Computed values

- hexagonal La2O3 (P-3m1), Ge on La's site next to Si on La's site, charge -1, spin 1/2, about C1 symmetry, nucleus: La with 7 O at 2.36 to 2.80 Å, 3.41 Å from the atom with the most spin: r2SCAN on HSE06 geometries (remark: this charge is never the stable one; the isotropic part lacks core polarization) isotropic ¹³⁹La hyperfine coupling a -8.21 MHz, axial ¹³⁹La hyperfine coupling b (A∥ = a + 2b) 3.23 MHz